Relaxed structures from a DFT study of one H2 molecule on free-standing monolayer 1H-MoSe2 with a vacancy of one Mo and three of its Se neighbours (cut from the upper face)

They can include metastable forms, forms that only their symmetry keeps from distorting, and reference structures, such as a clean host or a free molecule. Many lattices were held, and may come from another functional. Learned potentials proposed many of the starting structures, and made any amorphous part.

A sheet (26 Mo and 51 Se atoms), relaxed in r2SCAN+rVV10:
77
Lattice="14.8841 8.5933 0 -14.8841 8.5933 0 0 0 17" pbc="T T F"
Se -9.901 7.686 6.845
Se 9.901 7.686 6.845
Se -3.321 13.334 6.801
Se 0 13.336 6.769
Se 3.321 13.335 6.801
Se -3.293 1.95 6.858
Se 3.293 1.949 6.859
Se -1.634 4.731 6.911
Se 1.635 4.731 6.911
Se -8.273 4.785 6.887
Se -4.963 4.784 6.901
Se 4.963 4.784 6.901
Se 8.272 4.785 6.887
Se -6.601 7.646 6.895
Se -3.294 7.632 6.909
Se 0 7.595 6.934
Se 3.294 7.632 6.909
Se 6.601 7.646 6.895
Se -8.262 10.514 6.898
Se -4.958 10.49 6.887
Se -1.64 10.484 6.902
Se 1.64 10.484 6.902
Se 4.958 10.49 6.886
Se 8.262 10.514 6.898
Se -13.398 7.818 7.263
Se 13.397 7.818 7.264
Mo -1.67 14.296 8.375
Mo 1.67 14.296 8.375
Mo -9.963 5.762 8.508
Mo 9.963 5.762 8.509
Mo -11.501 8.632 8.492
Mo 11.5 8.632 8.491
Mo -6.599 11.463 8.545
Mo -3.307 11.465 8.535
Mo 0 11.498 8.536
Mo 3.307 11.465 8.535
Mo 6.599 11.464 8.544
Mo -1.696 2.833 8.568
Mo 1.696 2.833 8.569
Mo -4.963 2.87 8.553
Mo 4.963 2.87 8.553
Mo -6.62 5.741 8.553
Mo -3.302 5.723 8.561
Mo 0 5.662 8.583
Mo 3.302 5.723 8.562
Mo 6.62 5.741 8.553
Mo -8.257 8.594 8.555
Mo -4.952 8.594 8.563
Mo -1.649 8.584 8.574
Mo 1.649 8.584 8.574
Mo 4.952 8.594 8.563
Mo 8.257 8.594 8.555
Se 0 1.383 9.487
Se -3.243 13.432 10.142
Se 3.244 13.432 10.142
Se 0 13.575 10.12
Se -1.674 4.692 10.23
Se 1.674 4.692 10.231
Se -8.312 4.798 10.182
Se -4.972 4.776 10.211
Se 4.972 4.776 10.212
Se 8.312 4.798 10.182
Se -9.95 7.634 10.197
Se -6.613 7.644 10.22
Se -3.304 7.632 10.23
Se 0 7.606 10.23
Se 3.304 7.632 10.23
Se 6.613 7.644 10.221
Se 9.95 7.634 10.197
Se -11.579 10.447 10.226
Se 11.578 10.447 10.226
Se -8.256 10.515 10.206
Se -4.945 10.519 10.21
Se -1.643 10.535 10.201
Se 1.643 10.535 10.201
Se 4.945 10.52 10.21
Se 8.256 10.515 10.206

A sheet (2 H, 26 Mo and 51 Se atoms), relaxed in r2SCAN+rVV10:
79
Lattice="14.8841 8.5933 0 -14.8841 8.5933 0 0 0 17" pbc="T T F"
Se -3.322 13.337 5.736
Se 0 13.337 5.702
Se 3.321 13.336 5.735
Se -3.293 1.952 5.791
Se 3.293 1.952 5.79
Se -1.635 4.734 5.845
Se 1.634 4.735 5.844
Se -8.272 4.786 5.822
Se -4.963 4.787 5.836
Se 4.963 4.787 5.836
Se 8.272 4.787 5.823
Se -6.601 7.648 5.831
Se -3.295 7.636 5.845
Se 3.294 7.636 5.845
Se 6.601 7.648 5.832
Se -9.9 7.687 5.778
Se 9.9 7.687 5.779
Se -8.261 10.516 5.834
Se -4.959 10.492 5.823
Se -1.641 10.487 5.838
Se 1.64 10.487 5.838
Se 4.958 10.492 5.823
Se 8.261 10.515 5.834
Se -0.001 7.599 5.869
Se -13.395 7.818 6.19
Se 13.399 7.82 6.2
Mo -1.669 14.297 7.308
Mo 1.668 14.298 7.307
Mo -9.963 5.764 7.442
Mo 9.962 5.764 7.444
Mo -11.502 8.633 7.422
Mo 11.499 8.634 7.424
Mo -1.696 2.833 7.501
Mo 1.695 2.834 7.499
Mo -4.963 2.872 7.487
Mo 4.962 2.872 7.487
Mo -6.621 5.743 7.489
Mo -3.302 5.725 7.497
Mo 0 5.665 7.517
Mo 3.301 5.725 7.496
Mo 6.62 5.743 7.489
Mo -8.258 8.596 7.49
Mo -4.952 8.597 7.499
Mo -1.65 8.587 7.51
Mo 1.649 8.587 7.51
Mo 4.952 8.596 7.499
Mo 8.258 8.596 7.49
Mo -6.599 11.466 7.481
Mo -3.308 11.468 7.471
Mo 0 11.501 7.471
Mo 3.307 11.468 7.47
Mo 6.599 11.465 7.481
Se 0 1.381 8.413
Se -8.313 4.8 9.118
Se -4.972 4.777 9.146
Se 4.971 4.777 9.146
Se 8.313 4.8 9.118
Se -9.953 7.637 9.129
Se 9.952 7.637 9.131
Se -8.258 10.517 9.141
Se -4.945 10.522 9.146
Se -1.643 10.539 9.137
Se 1.642 10.538 9.136
Se 4.944 10.522 9.146
Se 8.257 10.517 9.141
Se -3.242 13.436 9.076
Se 3.242 13.436 9.075
Se 0 13.58 9.055
Se -1.673 4.693 9.163
Se 1.672 4.692 9.163
Se -6.615 7.646 9.156
Se -3.304 7.634 9.165
Se 0 7.608 9.164
Se 3.303 7.634 9.165
Se 6.614 7.646 9.156
Se -11.582 10.447 9.158
Se 11.579 10.448 9.158
H -1.637 16.04 10.734
H 13.066 7.896 11.298

A sheet (2 H, 26 Mo and 51 Se atoms), relaxed in r2SCAN+rVV10:
79
Lattice="14.8841 8.5933 0 -14.8841 8.5933 0 0 0 17" pbc="T T F"
Se 3.216 1.919 6.842
Se -3.259 1.956 6.809
Se -8.273 4.782 6.842
Se -13.305 7.72 6.797
Se -9.946 7.675 6.828
Se 9.932 7.682 6.805
Se 0.009 13.334 6.812
Se -3.239 13.398 6.818
Se 3.268 13.383 6.826
Se 1.624 4.739 6.865
Se -4.962 4.785 6.856
Se -1.621 4.751 6.856
Se 4.951 4.767 6.87
Se 8.288 4.79 6.858
Se -3.301 7.646 6.871
Se 0 7.611 6.905
Se 3.296 7.636 6.877
Se 6.607 7.645 6.861
Se -6.619 7.66 6.862
Se -8.287 10.514 6.859
Se -4.946 10.521 6.867
Se -1.642 10.499 6.887
Se 1.643 10.491 6.884
Se 4.94 10.511 6.867
Se 8.268 10.51 6.852
Se 13.398 7.818 7.027
Mo -11.644 8.544 8.433
Mo 11.581 8.604 8.415
Mo 4.927 2.843 8.514
Mo -4.952 2.862 8.5
Mo -1.661 2.85 8.514
Mo 1.623 2.861 8.547
Mo -6.624 5.742 8.51
Mo -3.301 5.726 8.514
Mo 0 5.675 8.546
Mo 3.295 5.721 8.525
Mo 6.62 5.735 8.516
Mo 9.988 5.768 8.481
Mo -8.29 8.602 8.515
Mo -4.959 8.606 8.526
Mo -1.657 8.59 8.546
Mo 1.656 8.587 8.55
Mo 4.956 8.598 8.528
Mo 8.28 8.596 8.509
Mo -6.614 11.469 8.513
Mo -3.286 11.494 8.521
Mo 0.006 11.467 8.542
Mo 3.286 11.484 8.526
Mo 6.609 11.468 8.507
Mo 4.924 14.336 8.472
Mo -1.58 14.373 8.454
Mo 1.636 14.39 8.459
H 0.004 15.336 8.631
H 2.103 15.924 9.43
Se -0.01 1.378 9.495
Se -8.3 4.796 10.149
Se 8.316 4.803 10.148
Se -9.995 7.635 10.135
Se 9.999 7.651 10.14
Se -3.226 13.47 10.144
Se -1.675 4.697 10.182
Se 1.667 4.709 10.203
Se -4.967 4.766 10.16
Se 4.961 4.754 10.168
Se -6.632 7.649 10.174
Se -3.318 7.629 10.191
Se -0.003 7.609 10.199
Se 3.316 7.628 10.196
Se 6.629 7.643 10.176
Se -11.646 10.395 10.155
Se 11.616 10.427 10.156
Se -8.285 10.512 10.171
Se -4.953 10.534 10.175
Se -1.658 10.518 10.196
Se 1.658 10.512 10.2
Se 4.956 10.526 10.174
Se 8.275 10.512 10.162
Se 0.024 13.441 10.196
Se 3.263 13.442 10.153

A sheet (2 H, 26 Mo and 51 Se atoms), relaxed in r2SCAN+rVV10:
79
Lattice="14.8841 8.5933 0 -14.8841 8.5933 0 0 0 17" pbc="T T F"
Se -3.362 13.358 5.727
Se -0.041 13.359 5.693
Se 3.28 13.358 5.727
Se -3.335 1.975 5.78
Se 3.252 1.975 5.78
Se -8.314 4.809 5.815
Se -5.005 4.809 5.828
Se -1.676 4.758 5.836
Se 1.593 4.757 5.835
Se 4.922 4.81 5.827
Se 8.231 4.809 5.814
Se -9.942 7.708 5.769
Se -6.642 7.67 5.823
Se -3.336 7.659 5.837
Se 3.253 7.659 5.837
Se 6.56 7.671 5.824
Se 9.859 7.709 5.771
Se -8.302 10.538 5.824
Se -4.999 10.514 5.814
Se -1.681 10.509 5.83
Se 1.599 10.509 5.83
Se 4.917 10.514 5.816
Se 8.22 10.538 5.826
Se -0.041 7.622 5.861
Se -13.44 7.841 6.188
Se 13.353 7.84 6.182
Mo -1.709 14.321 7.299
Mo 1.627 14.32 7.299
Mo -10.005 5.787 7.434
Mo 9.922 5.785 7.434
Mo -11.542 8.657 7.413
Mo 11.461 8.658 7.414
Mo -5.004 2.895 7.478
Mo -1.737 2.856 7.49
Mo 1.654 2.856 7.489
Mo 4.921 2.894 7.477
Mo -3.343 5.748 7.488
Mo -0.041 5.688 7.508
Mo 3.26 5.747 7.487
Mo -6.662 5.766 7.481
Mo 6.579 5.766 7.48
Mo -8.3 8.618 7.48
Mo -4.994 8.619 7.491
Mo -1.691 8.61 7.502
Mo 1.608 8.61 7.502
Mo 4.911 8.619 7.492
Mo 8.217 8.618 7.482
Mo -6.64 11.487 7.471
Mo -3.348 11.49 7.462
Mo -0.041 11.524 7.463
Mo 3.266 11.49 7.463
Mo 6.558 11.488 7.473
Se -0.042 1.403 8.402
Se -0.041 13.603 9.046
Se -8.355 4.823 9.11
Se -5.013 4.8 9.138
Se 4.93 4.799 9.137
Se 8.272 4.822 9.109
Se -9.994 7.66 9.121
Se -6.657 7.668 9.147
Se 6.574 7.668 9.148
Se 9.912 7.659 9.12
Se -11.621 10.47 9.147
Se -8.299 10.539 9.131
Se -4.987 10.545 9.138
Se 4.904 10.545 9.139
Se 8.217 10.539 9.133
Se 11.54 10.471 9.15
Se -1.684 10.561 9.129
Se 1.601 10.561 9.129
Se -3.283 13.458 9.066
Se 3.2 13.458 9.067
Se -1.713 4.715 9.153
Se 1.631 4.714 9.153
Se -0.041 7.63 9.156
Se -3.345 7.657 9.157
Se 3.262 7.656 9.157
H -13.102 7.583 10.62
H -13.283 7.809 11.307

A sheet (2 H, 26 Mo and 51 Se atoms), relaxed in r2SCAN+rVV10:
79
Lattice="14.8841 8.5933 0 -14.8841 8.5933 0 0 0 17" pbc="T T F"
Se -3.363 13.359 5.847
Se -0.043 13.36 5.813
Se 3.279 13.359 5.846
Se -3.334 1.975 5.904
Se 3.252 1.976 5.902
Se -8.314 4.809 5.936
Se -5.005 4.809 5.95
Se 4.921 4.81 5.949
Se 8.23 4.809 5.935
Se -9.942 7.71 5.89
Se -6.643 7.671 5.945
Se 6.559 7.671 5.945
Se 9.858 7.71 5.891
Se -8.303 10.538 5.946
Se -5 10.515 5.935
Se 4.917 10.515 5.936
Se 8.22 10.538 5.947
Se -1.677 4.758 5.957
Se 1.593 4.757 5.957
Se -0.042 7.622 5.982
Se -3.337 7.659 5.957
Se 3.253 7.659 5.958
Se -1.682 10.51 5.95
Se 1.599 10.51 5.951
Se -13.44 7.844 6.309
Se 13.354 7.841 6.303
Mo -1.71 14.321 7.419
Mo 1.626 14.32 7.417
Mo -11.542 8.659 7.534
Mo 11.46 8.655 7.535
Mo -5.004 2.894 7.6
Mo -1.736 2.857 7.612
Mo 1.654 2.856 7.612
Mo 4.921 2.895 7.599
Mo -3.343 5.748 7.609
Mo -0.042 5.688 7.629
Mo 3.26 5.748 7.609
Mo -10.006 5.787 7.555
Mo -6.663 5.766 7.602
Mo 6.578 5.766 7.601
Mo 9.921 5.786 7.555
Mo -8.301 8.618 7.602
Mo -4.994 8.62 7.612
Mo -1.692 8.61 7.622
Mo 1.608 8.61 7.623
Mo 4.91 8.619 7.613
Mo 8.216 8.619 7.603
Mo -6.641 11.488 7.593
Mo -3.349 11.491 7.583
Mo -0.042 11.524 7.583
Mo 3.265 11.491 7.583
Mo 6.557 11.489 7.594
Se -0.042 1.404 8.527
Se -8.357 4.824 9.23
Se 8.271 4.823 9.23
Se -9.995 7.66 9.242
Se 9.911 7.659 9.242
Se -1.684 10.562 9.249
Se 1.601 10.562 9.249
Se -3.283 13.459 9.187
Se 3.198 13.459 9.186
Se -0.041 13.603 9.166
Se -1.714 4.716 9.276
Se 1.631 4.715 9.275
Se -5.013 4.8 9.259
Se 4.93 4.8 9.258
Se -0.042 7.631 9.276
Se -6.657 7.669 9.268
Se -3.345 7.657 9.278
Se 3.261 7.657 9.278
Se 6.573 7.668 9.269
Se -11.621 10.472 9.27
Se -8.299 10.54 9.253
Se -4.987 10.545 9.258
Se 4.903 10.545 9.259
Se 8.216 10.54 9.255
Se 11.54 10.47 9.27
H 1.353 16.193 11.066
H -12.812 7.752 11.187
